Computed values

Crystal & Case & Functional & Remark & Result \\
\hline
Ga-Zn-O in the amorphous phase (Ga:Zn at. ratio 5:1) & O atom (bonded to 4 Ga; 3.01 Å from the defect) at an O vacancy (charge +2; the missing O was bonded to 3 Ga; nearest metals Ga at 1.8 Å, Ga at 2.0 Å, Ga at 2.4 Å, Ga at 3.2 Å and Ga at 3.2 Å) & r2SCAN meta-GGA & such values missed their lab check; a learned potential made the glass & ¹⁷O quadrupolar coupling constant C_Q -2.99 MHz; η$_{Q}$ 0.29 \\
amorphous 2:1:3 indium-gallium-zinc oxide & O atom (bonded to 1 In and 3 Zn; 3.21 Å from the defect) at an O vacancy holding one H (charge +1; as H on metal; the missing O was bonded to 2 In and 2 Zn; nearest metals Zn at 2.0 Å, In at 2.1 Å, In at 2.4 Å, Zn at 2.5 Å and Zn at 3.5 Å) & r2SCAN meta-GGA & such values missed their lab check; a learned potential made the glass & ¹⁷O quadrupolar coupling constant C_Q 1.86 MHz; η$_{Q}$ 0.76 \\
In-Ga-O in the amorphous phase (In:Ga at. ratio 2:1) & O atom (bonded to 4 In; 2.63 Å from the defect) at an O vacancy (charge 0; the missing O was bonded to 4 In; nearest metals In at 1.6 Å, In at 2.2 Å, In at 2.2 Å, In at 2.6 Å and In at 3.6 Å) & r2SCAN meta-GGA & such values missed their lab check; a learned potential made the glass & ¹⁷O quadrupolar coupling constant C_Q -1.58 MHz; η$_{Q}$ 0.69 \\
In-Zn-O in the amorphous phase (In:Zn at. ratio 1:1) & O atom (bonded to 2 In and 2 Zn; 3.52 Å from the defect) at interstitial H (charge +1; as a hydroxyl; nearest metals Zn at 2.3 Å, Zn at 2.3 Å, Zn at 2.6 Å, In at 2.6 Å and In at 2.8 Å) & HSE06 on r2SCAN geometries & such values missed their lab check; a learned potential made the glass; the sign means little, as η is near 1 & ¹⁷O quadrupolar coupling constant C_Q -1.94 MHz \\
amorphous 3:2:1 indium-gallium-zinc oxide & O atom (bonded to 3 In at 2.07 to 2.12 Å), undefected host, quenched structure no. 3 & LAK on r2SCAN geometries & such values missed their lab check; a learned potential made the glass & ¹⁷O quadrupolar coupling constant C_Q 5.38 MHz \\
In-Ga-O in the amorphous phase (In:Ga at. ratio 1:1) & O atom (neighbours Ga at 1.87 Å (which has 5 O), In at 2.09 Å (5 O), In at 2.12 Å (5 O); 2.28 Å from the defect) at an O vacancy (charge +2; the missing O was bonded to 2 In and 2 Ga; nearest metals Ga at 2.0 Å, Ga at 2.1 Å, In at 2.4 Å, In at 2.5 Å and Ga at 3.2 Å) & HSE06 on r2SCAN geometries & such values missed their lab check; a learned potential made the glass; the sign means little, as η is near 1 & ¹⁷O quadrupolar coupling constant C_Q 3.97 MHz; η$_{Q}$ 0.91 \\
In-Zn-O in the amorphous phase (In:Zn at. ratio 5:1) & O atom (bonded to 4 In; 2.96 Å from the defect) at an O vacancy (charge 0; the missing O was bonded to 3 In; nearest metals In at 1.7 Å, In at 1.8 Å, In at 2.1 Å, In at 3.5 Å and In at 3.8 Å) & LAK on r2SCAN geometries & such values missed their lab check; a learned potential made the glass; it may ionize in a larger cell & ¹⁷O quadrupolar coupling constant C_Q 2.31 MHz \\
amorphous 1:4:1 indium-gallium-zinc oxide & O atom (bonded to 2 Ga and 1 Zn; 3.00 Å from the defect) at an O vacancy holding one H (charge +1; as H on metal; the missing O was bonded to 1 In, 2 Ga and 1 Zn; nearest metals Ga at 1.8 Å, Zn at 2.1 Å, Ga at 2.3 Å, In at 2.4 Å and Ga at 3.5 Å) & LAK on r2SCAN geometries & such values missed their lab check; a learned potential made the glass & ¹⁷O quadrupolar coupling constant C_Q 3.27 MHz \\
amorphous In-Ga oxide (In:Ga = 1:5) & O atom (bonded to 3 Ga; 3.98 Å from the defect) at interstitial H (charge -1; as a hydroxyl; nearest metals Ga at 2.2 Å, Ga at 2.3 Å, In at 2.7 Å, Ga at 3.3 Å and Ga at 3.6 Å) & LAK on r2SCAN geometries & such values missed their lab check; a learned potential made the glass; the structure isn't a minimum in HSE06; it may ionize in a larger cell; metals trap two of the electrons, and in HSE06 such forms are almost never as stable as charge +1 & ¹⁷O quadrupolar coupling constant C_Q 4.83 MHz \\
Ga-Zn-O in the amorphous phase (Ga:Zn at. ratio 1:2) & O atom (bonded to 1 Ga and 3 Zn at 1.85 to 2.10 Å) (the 2nd highest in coupling of 3 such), undefected host, quenched structure no. 7 & r2SCAN with semicore states & such values missed their lab check; a learned potential made the glass; the sign means little, as η is near 1 & ¹⁷O quadrupolar coupling constant C_Q -2.06 MHz \\
Ga-Zn-O in the amorphous phase (Ga:Zn at. ratio 1:1) & O atom (bonded to 1 Ga and 3 Zn; 3.34 Å from the defect) at an O vacancy holding two H (charge +2; as one H on metal and a hydroxyl; the missing O was bonded to 2 Ga and 1 Zn; nearest metals Ga at 1.5 Å, Zn at 2.4 Å, Ga at 2.5 Å, Zn at 3.1 Å and Zn at 3.3 Å) & LAK on r2SCAN geometries & such values missed their lab check; a learned potential made the glass & ¹⁷O quadrupolar coupling constant C_Q -2.84 MHz \\
amorphous Ga-Zn oxide (Ga:Zn = 2:1) & O atom (bonded to 2 Ga and 1 Zn; 3.51 Å from the defect) at interstitial H (charge +1; as a hydroxyl; nearest metals Ga at 2.4 Å, Zn at 2.5 Å, Zn at 2.6 Å, Ga at 2.8 Å and Ga at 3.1 Å) & r2SCAN meta-GGA & such values missed their lab check; a learned potential made the glass & ¹⁷O quadrupolar coupling constant C_Q 5.03 MHz; η$_{Q}$ 0.31 \\
In-Ga-O in the amorphous phase (In:Ga at. ratio 3:1) & O atom (bonded to 4 In; 2.58 Å from the defect) at an O vacancy with one H 3.7 Å away (charge -1; as H on metal; the missing O was bonded to 2 In and 1 Ga; the metals nearest to the vacant site are In at 2.0 Å, In at 2.0 Å, In at 3.4 Å, In at 3.4 Å and In at 3.5 Å) & LAK on r2SCAN geometries & such values missed their lab check; a learned potential made the glass; metals trap two of the electrons, and in HSE06 such forms are almost never as stable as charge +1 & ¹⁷O quadrupolar coupling constant C_Q -1.76 MHz \\
amorphous 1:1:2 indium-gallium-zinc oxide & O atom (bonded to 1 In, 2 Ga and 1 Zn at 1.86 to 2.33 Å), undefected host, quenched structure no. 7 & LAK on r2SCAN geometries & such values missed their lab check; a learned potential made the glass & ¹⁷O quadrupolar coupling constant C_Q 2.94 MHz \\
amorphous 1:3:6 indium-gallium-zinc oxide & O atom (bonded to 1 Ga and 2 Zn; 3.58 Å from the defect) at an O vacancy (charge +2; the missing O was bonded to 2 Ga and 1 Zn; nearest metals Ga at 1.6 Å, Ga at 2.0 Å, Zn at 2.4 Å, Ga at 3.3 Å and Zn at 3.3 Å) & r2SCAN meta-GGA & such values missed their lab check; a learned potential made the glass; includes a lasting rearrangement of the glass & ¹⁷O quadrupolar coupling constant C_Q 3.68 MHz; η$_{Q}$ 0.16 \\
amorphous In-Ga-Zn oxide (In:Ga:Zn = 2:3:1) & O atom (bonded to 1 In and 2 Ga; 2.84 Å from the defect) (the higher in coupling of 2 such) at an O vacancy holding two H (charge 0; as two H on metals; the missing O was bonded to 1 In and 2 Ga; nearest metals Ga at 1.8 Å, In at 2.2 Å, Ga at 2.4 Å, Ga at 3.4 Å and Ga at 3.8 Å) & HSE06 on r2SCAN geometries & such values missed their lab check; a learned potential made the glass & ¹⁷O quadrupolar coupling constant C_Q 5.58 MHz \\